Computed values

Compound	Symmetry	Method	Remark	Top optical phonon [cm-1]
tetragonal Gd$_2$Zn$_2$In	No. 127	DFT-PBEsol	without LO-TO splitting	203